First-principles data

When the gas-phase dissociative ionization e⁻ + IrH(chd) → IrH + chd⁺ + 2 e⁻ (chd: 1,3-cyclohexadiene) is calculated with PBE0-D3(BJ)//ωB97X-D3(BJ) (remark: not checked against measurements), the 0 K thermochemical threshold energy is 10.90 eV.
We ran CCSD(T)//ωB97X-D3(BJ) on the IrOCl<sub>2</sub>⁻ + Cl dissociation channel of electron attachment to an isolated IrOCl<sub>3</sub> molecule (remark: not checked against measurements; some of this molecule's thresholds have a large triples correction) and found that its 0 K thermochemical threshold energy is -0.74 eV.
When dissociative electron ionisation of isolated Ti(OH) (products: Ti, OH⁺, 2 e⁻) is calculated with ωB97M-V//ωB97X-D3(BJ) (remark: not checked against measurements; a ground state's spin is unsure), the 0 K thermochemical threshold energy is 17.35 eV.
We ran PBE0-D3(BJ)//ωB97X-D3(BJ) on the gas-phase dissociative electron attachment e⁻ + MgCp(SH) → MgCp + SH⁻ (remark: not checked against measurements) and found that its 0 K thermochemical threshold energy is 1.35 eV.
We ran ωB97M-V//ωB97X-D3(BJ) on the gas-phase dissociative ionization e⁻ + TiCl4(OMe2) → TiCl4⁺ + Me2O + 2 e⁻ (remark: not checked against measurements) and found that its 0 K thermochemical threshold energy is 11.73 eV.
We ran ωB97M-V//ωB97X-D3(BJ) on the gas-phase ion-pair formation e⁻ + ZnCl(NMe2) → Zn(NMe2)⁺ + Cl⁻ + e⁻ (remark: not checked against measurements) and found that its 0 K thermochemical threshold energy is 8.30 eV.
When the gas-phase dissociative ionization e⁻ + CdMe2 → CdMe⁺ + CH3 + 2 e⁻ is calculated with ωB97M-V//ωB97X-D3(BJ) (remark: not checked against measurements), the 0 K thermochemical threshold energy is 9.76 eV.
When the gas-phase ion-pair formation e⁻ + ZnMe(vinyl) → ZnMe⁺ + C2H3⁻ + e⁻ is calculated with CCSD(T)//ωB97X-D3(BJ) (remark: not checked against measurements), the 0 K thermochemical threshold energy is 10.17 eV.
When the gas-phase dissociative ionization e⁻ + LaCl2Br → LaClBr⁺ + Cl + 2 e⁻ is calculated with B2GP-PLYP-D3(BJ)//ωB97X-D3(BJ) (remark: not checked against measurements), the 0 K thermochemical threshold energy is 11.18 eV.
When Br⁺ fragment ion production via e⁻ + FeBr(CO)<sub>2</sub> → Fe(CO)<sub>2</sub> + Br⁺ + 2e⁻ in the gas phase is calculated with CCSD(T)//ωB97X-D3(BJ) (remark: not checked against measurements; a ground state's spin is unsure; spin-contaminated), the 0 K thermochemical threshold energy is 15.12 eV.
When the gas-phase dissociative electron attachment e⁻ + BCl2(OEt) → BCl(OEt)⁻ (as loosely held pieces) + Cl is calculated with PBE0-D3(BJ)//ωB97X-D3(BJ) (remark: not checked against measurements), the 0 K thermochemical threshold energy is 4.24 eV.
When e + TaOI → I + TaO+ + 2e (dissociative ionization, gas phase) is calculated with r2SCAN-D4//ωB97X-D3(BJ) (remark: not checked against measurements; includes a large, rough spin-orbit shift; a ground state's spin is unsure), the 0 K thermochemical threshold energy is 11.00 eV.
We ran ωB97M-V//ωB97X-D3(BJ) on the gas-phase dissociative ionization e⁻ + Mo(EtCp)(NO) → Mo(EtCp)⁺ (rearranged) + NO + 2 e⁻ (remark: not checked against measurements; a ground state's spin is unsure) and found that its 0 K thermochemical threshold energy is 8.74 eV.
We ran PBE0-D3(BJ)//ωB97X-D3(BJ) on the gas-phase ion-pair formation e⁻ + MoCp2 → MoCp⁺ + Cp⁻ + e⁻ (remark: not checked against measurements) and found that its 0 K thermochemical threshold energy is 9.37 eV.
When the gas-phase ion-pair formation e⁻ + RhCp(CNMe) → RhCp⁺ + CNMe⁻ (as loosely held pieces) + e⁻ (CNMe: methyl isocyanide) is calculated with PBE0-D3(BJ)//ωB97X-D3(BJ) (remark: not checked against measurements; a ground state's spin is unsure), the 0 K thermochemical threshold energy is 8.85 eV.
We ran r2SCAN-D4//ωB97X-D3(BJ) on the gas-phase dissociative electron attachment e⁻ + CoCl(tmeda) → CoCl⁻ + tmeda (tmeda: tetramethylethylenediamine) (remark: not checked against measurements) and found that its 0 K thermochemical threshold energy is 0.78 eV.
When the gas-phase dissociative electron attachment e⁻ + SiF3(OSiMe3) → SiF2(OSiMe3)⁻ + F is calculated with r2SCAN-D4//ωB97X-D3(BJ) (remark: not checked against measurements), the 0 K thermochemical threshold energy is 5.05 eV.
We ran ωB97M-V//ωB97X-D3(BJ) on the dipolar dissociation (DD) channel e⁻ + TaCl<sub>5</sub>(PH<sub>3</sub>) → Cl⁻ + [TaCl<sub>4</sub>(PH<sub>3</sub>)]⁺ + e⁻ (gas phase) (remark: not checked against measurements) and found that its 0 K thermochemical threshold energy is 6.91 eV.
We ran ωB97M-V//ωB97X-D3(BJ) on the gas-phase dissociative electron attachment e⁻ + GeMe2Cl2 → GeMeCl2 + CH3⁻ (remark: not checked against measurements) and found that its 0 K thermochemical threshold energy is 3.32 eV.
We ran ωB97M-V//ωB97X-D3(BJ) on F⁻ production by DEA to gas-phase Ta(CF<sub>3</sub>)F<sub>4</sub> with Ta(CF<sub>3</sub>)F<sub>3</sub> as the neutral fragment (remark: not checked against measurements) and found that its 0 K thermochemical threshold energy is 2.61 eV.
We ran PBE0-D3(BJ)//ωB97X-D3(BJ) on the dissociative (e,2e) ionization of gas-phase Ir(C<sub>2</sub>H<sub>4</sub>)<sub>2</sub> to C<sub>2</sub>H<sub>4</sub>⁺ and neutral Ir(C<sub>2</sub>H<sub>4</sub>) (remark: not checked against measurements) and found that its 0 K thermochemical threshold energy is 12.57 eV.
We ran r2SCAN-D4//ωB97X-D3(BJ) on the gas-phase dissociative electron attachment e⁻ + SiMe(OEt) → SiMe + OEt⁻ (remark: not checked against measurements) and found that its 0 K thermochemical threshold energy is 2.94 eV.
We ran ωB97M-V//ωB97X-D3(BJ) on the gas-phase dissociative electron attachment e⁻ + GaH(OMe)2 → Ga(OMe)2 + H⁻ (remark: not checked against measurements) and found that its 0 K thermochemical threshold energy is 2.63 eV.
We ran ωB97M-V//ωB97X-D3(BJ) on the gas-phase dissociative electron attachment e⁻ + SnMe(OMe)2 → SnMe(OMe)⁻ + OCH3 (remark: not checked against measurements) and found that its 0 K thermochemical threshold energy is 1.10 eV.